| crystal | space group | theory | formation enthalpy [eV atom⁻¹] |
|---|---|---|---|
| Bi1 O6 Sr2 V1 | Cmc2_1 | r2SCAN | -2.68 |
| Al1 Ga2 Ge2 Rh1 Sc3 | Amm2 | r2SCAN | -0.88 |